[DFT-r2SCAN] c-BAs, P at an interstitial site, charge +1: minimum principal value of the onsite force-constant tensor Φii of the phosphorus atom = 11.3 eV/Å², on-site force constant of P along the intermediate principal axis = 19.7 eV/Å², on-site spring constant k_max of phosphorus in the direction of greatest stiffness = 28.5 eV/Å²